DFT results

At the PBE0-D3(BJ) level, the gas-phase reaction In(SiMe3)Cl2 → InCl2 + SiMe3 shows an initial-state In-Si bond length for the ligand that is lost of 2.579 angstrom, a total Wiberg-Mayer bond order to the leaving ligand of 0.85, a relaxed force constant (1/compliance constant) of the scissile bond of 115 N/m, a QTAIM charge of the leaving ligand in the reactant of 0.21 e and a vertical bond dissociation energy, electronic energy only of 275 kJ/mol.